Within DFT-PBEsol, TaNb$_{3}$AsP$_{3}$ (space group Cm, monoclinic) (at 20 GPa) is found to have a V/N of 15 A^3/atom.